Computed values

According to hybrid DFT (HSE06), the (11-20) surface plane of FeSbZr in P63mc (8.6 Å film) (remark: doubtful: it includes the strain energy of another functional's geometry) has a surface energy γ of 1.20 J m⁻².

According to DFT (r2SCAN), the (110) surface of BaCaCdPAs in Cmc21 (12.7 Å film) has a surface energy γ of 0.91 J m⁻².

According to SCAN, the (1 1 0) surface plane of CsH6KSi in F-43m (11.4 Å film) (remark: doubtful: it includes the strain energy of another functional's geometry) has a surface energy γ of 0.18 J m⁻².

At the DFT-PBEsol level, the (110) surface of Ti4RuCoCu2 in P4mm (8.6 Å film) shows a surface energy γ of 2.04 J m⁻².

According to DFT (r2SCAN), the (1 0 0) surface plane of AgBr6Cs2Cu in I4/mmm (7.4 Å film) has a surface energy γ of 0.17 J m⁻².

At the PET-OMat-S (machine-learned potential) level, the (10-11) surface plane of PtRu in R-3m (4.7 Å film) shows a surface energy γ of 2.16 J m⁻².

At the DFT-PBEsol level, the (0 0 1) surface plane of Ge2NbSc2Ti in P-4m2 (22.0 Å film) shows a surface energy γ of 1.07 J m⁻².

According to BLYP, the (110) surface of Sc4ZrPd5 in P4/mmm (9.1 Å film) (remark: doubtful: it includes the strain energy of another functional's geometry) has a surface energy γ of 0.95 J m⁻².

At the hybrid DFT (HSE06) level, the (110) surface of Ba3Mg2 in P4/mmm (12.1 Å film) (remark: doubtful: it includes the strain energy of another functional's geometry) shows a surface energy γ of 0.37 J m⁻².

At the PET-OMat-S (machine-learned potential) level, the (10-10) surface of MgCuAs in P63mc (17.7 Å film) shows a surface energy γ of 0.97 J m⁻².

At the PET-OMat-S (machine-learned potential) level, the (001) surface of ZrTaSi in I4/mmm (14.6 Å film) shows a surface energy γ of 1.50 J m⁻².

At the DFT-PBEsol level, the (1 0 0) surface plane of La3Sn2Zn2 in Immm (8.9 Å film) shows a surface energy γ of 1.14 J m⁻².

According to vdW-DF3-opt2, the (1 0 0) surface plane of Au3Cu2Pd3 in Immm (9.8 Å film) (remark: doubtful: it includes the strain energy of another functional's geometry) has a surface energy γ of 1.73 J m⁻².

At the DFT-PBEsol level, the (11-20) surface plane of AsPtSr in P-6m2 (4.3 Å film) shows a surface energy γ of 0.90 J m⁻².

At the PET-OMat-S (machine-learned potential) level, the (0 0 1) surface plane of BiMg4Pd in C2/c (10.5 Å film) shows a surface energy γ of 0.69 J m⁻².

At the DFT-PBEsol level, the (11-20) surface of Ge2STe in R3m (6.0 Å film) shows a surface energy γ of 0.42 J m⁻².